DFT results

formula & space group & case & method & remark & result \\
\hline
anatase HfO2 & I41/amd & Hf-site Nb, substituted fraction x = 1/10 & TPSS & - & total magnetic moment per cell 1 Bohr magnetons; largest local spin magnetic moment μ_spin 0.786 Bohr magnetons \\
Sr4AlTaO8 & C2/m & N substituting for O (next to 1 Ta), 12.5% N & r²SCAN & - & total magnetic moment per cell 1 Bohr magnetons; largest local spin magnetic moment μ_spin 0.627 Bohr magnetons \\
GeSiO4 & Cmmm & O-site N (next to 2 Ge and 1 Si), doped with 12.5% nitrogen and biaxially strained by -1% in the (001) plane (tetragonal {001}) & revPBE & - & total magnetic moment per cell 1 Bohr magnetons; largest local spin magnetic moment μ_spin 0.558 Bohr magnetons \\
WVS2Se2 & P3m1 & neutral Se on the S site (next to 3 V), 24-atom supercell & HSEsol & - & total magnetic moment per cell 3.987 Bohr magnetons; largest local spin magnetic moment μ_spin 1.057 Bohr magnetons \\
Y2ScInN4 & R3m & neutral Y vacancy (site 1 of 2), 32-atom supercell & PBE & doubtful: the moment doesn't fit the electron count, so bands are partly filled on this k-mesh & total magnetic moment per cell 0.503 Bohr magnetons; largest local spin magnetic moment μ_spin 0.119 Bohr magnetons \\
K2SeS2 & Cc & Se-site P, substituted fraction x = 1/6 & r²SCAN & - & total magnetic moment per cell 1 Bohr magnetons; largest local spin magnetic moment μ_spin 0.211 Bohr magnetons \\
Cd6S3SeTe2 & P3m1 & P substituting for Te (site 1 of 2), 1 in 6 & PBE+D3 & doubtful & total magnetic moment per cell 0.406 Bohr magnetons; largest local spin magnetic moment μ_spin 0.045 Bohr magnetons \\
HfZrSi2O8 & I-4m2 & O-site N (site 1 of 2), 12.5% N-doped & PBE & - & total magnetic moment per cell 1 Bohr magnetons \\
BaZnAsF & P4/nmm & neutral Zn vacancy, 32-atom cell & r²SCAN & doubtful: the moment doesn't fit the electron count, so bands are partly filled on this k-mesh & total magnetic moment per cell 0.665 Bohr magnetons; largest local spin magnetic moment μ_spin 0.085 Bohr magnetons \\
TiSi3O8 & P2/m & Ti-site Yb, substituted fraction x = 1/4 & PBEsol & doubtful & total magnetic moment per cell 1.466 Bohr magnetons; largest local spin magnetic moment μ_spin 0.890 Bohr magnetons \\
ScGe2SbTe5 & P3m1 & Te-site Cl (next to 6 Ge), 5% Cl-doped & rev-vdW-DF2 & doubtful: the moment doesn't fit the electron count, so bands are partly filled on this k-mesh & total magnetic moment per cell 0.547 Bohr magnetons; largest local spin magnetic moment μ_spin 0.025 Bohr magnetons \\
In2Ga2PAs3 & R3m & In-site Hg (next to 3 As and 1 P), substituted fraction x = 1/8 & r²SCAN & doubtful: the moment doesn't fit the electron count, so bands are partly filled on this k-mesh & total magnetic moment per cell 0.556 Bohr magnetons; largest local spin magnetic moment μ_spin 0.068 Bohr magnetons \\
GaAl4As3Sb2 & Cm & Si substituting for Sb (site 1 of 2), 1 in 6 & r²SCAN & doubtful & total magnetic moment per cell 0.111 Bohr magnetons; largest local spin magnetic moment μ_spin 0.011 Bohr magnetons \\
Ge3Si3N8 & R3 & neutral N vacancy (next to 3 Si), 28-atom supercell & PBE & - & total magnetic moment per cell 1 Bohr magnetons; largest local spin magnetic moment μ_spin 0.096 Bohr magnetons \\
InAl3N4 & P3m1 & neutral N vacancy (site 1 of 4), 32-atom supercell & revPBE+D3(BJ) & doubtful & total magnetic moment per cell 0.499 Bohr magnetons; largest local spin magnetic moment μ_spin 0.019 Bohr magnetons \\
Sc2TaNbO8 & P2 & neutral interstitial Cu atom, 24-atom supercell & r²SCAN+D3(BJ) & - & total magnetic moment per cell 1 Bohr magnetons; largest local spin magnetic moment μ_spin 0.194 Bohr magnetons \\
Sn3S4Se2 & P-3m1 & Se-site I, 25% I-doped & r²SCAN+D3(BJ) & doubtful & total magnetic moment per cell 0.278 Bohr magnetons; largest local spin magnetic moment μ_spin 0.056 Bohr magnetons \\
Mg2Cd4Se3Te3 & P3m1 & Cd-site Sb (site 2 of 4), substituted fraction x = 1/12 & r²SCAN & - & total magnetic moment per cell 0.985 Bohr magnetons; largest local spin magnetic moment μ_spin 0.286 Bohr magnetons \\
chalcopyrite AgGaS2 & I-42d & neutral Ag-on-Ga antisite, 32-atom cell & SCAN & doubtful: the moment doesn't fit the electron count, so bands are partly filled on this k-mesh & total magnetic moment per cell 1.338 Bohr magnetons; largest local spin magnetic moment μ_spin 0.137 Bohr magnetons \\
HfZrO4 & P-4m2 & Y substituting for Hf, 25% Y & PBEsol & - & total magnetic moment per cell 0.966 Bohr magnetons; largest local spin magnetic moment μ_spin 0.065 Bohr magnetons \\
stannite Cu2HgSiTe4 & - & Hg-site Sb, substituted fraction x = 1/4 & r²SCAN & doubtful & total magnetic moment per cell 0.478 Bohr magnetons; largest local spin magnetic moment μ_spin 0.134 Bohr magnetons \\
Sc2Ge2Te5 & P-3m1 & neutral Sc on the Ge site, 36-atom supercell & rev-vdW-DF2 & doubtful & total magnetic moment per cell 0.361 Bohr magnetons; largest local spin magnetic moment μ_spin 0.099 Bohr magnetons \\
RuAl2 & I4/mmm & neutral interstitial H atom, 27-atom supercell & r²SCAN & doubtful & total magnetic moment per cell 0.044 Bohr magnetons; largest local spin magnetic moment μ_spin 0.018 Bohr magnetons \\
GeC3O8 & C2 & C-site Sb (site 2 of 2), substituted fraction x = 1/6 & PBEsol+D3(BJ) & - & total magnetic moment per cell 1 Bohr magnetons; largest local spin magnetic moment μ_spin 0.169 Bohr magnetons \\
Li2TaNbO6 & R3 & neutral interstitial F atom, 40-atom supercell & RPBE & - & total magnetic moment per cell 1 Bohr magnetons; largest local spin magnetic moment μ_spin 0.151 Bohr magnetons \\
TiSiO4 & P-6m2 & Al substituting for Si, 1 in 6 & PBE & doubtful: the moment doesn't fit the electron count, so bands are partly filled on this k-mesh & total magnetic moment per cell 0.781 Bohr magnetons; largest local spin magnetic moment μ_spin 0.089 Bohr magnetons \\
In6NP5 & P2 & neutral In on the P site (site 3 of 3), 24-atom supercell & PBE & doubtful & total magnetic moment per cell 0.222 Bohr magnetons; largest local spin magnetic moment μ_spin 0.033 Bohr magnetons \\
InAl3As4 & Amm2 & neutral In vacancy, 32-atom cell & PBE & doubtful & total magnetic moment per cell 0.260 Bohr magnetons; largest local spin magnetic moment μ_spin 0.035 Bohr magnetons \\
In6AlAs7 & I-4m2 & neutral As vacancy (site 2 of 4), 28-atom supercell & HSE06+D4 & doubtful & total magnetic moment per cell 0.228 Bohr magnetons; largest local spin magnetic moment μ_spin 0.019 Bohr magnetons \\
O1-NiO2 & P-3m1 & neutral Ni vacancy, 27-atom supercell & PBE+D3(BJ) & - & total magnetic moment per cell 4 Bohr magnetons; largest local spin magnetic moment μ_spin 0.445 Bohr magnetons \\
cubic spinel CdCr2O4 & - & Cd-site Ga, substituted fraction x = 1/4 & vdW-DF & doubtful: the moment doesn't fit the electron count, so bands are partly filled on this k-mesh & total magnetic moment per cell 24.5 Bohr magnetons; largest local spin magnetic moment μ_spin 2.901 Bohr magnetons \\
In6AlP3Sb4 & Cm & In-site Ti (site 4 of 6), substituted fraction x = 1/18 & LDA & doubtful: the moment doesn't fit the electron count, so bands are partly filled on this k-mesh & total magnetic moment per cell 0.896 Bohr magnetons; largest local spin magnetic moment μ_spin 0.612 Bohr magnetons \\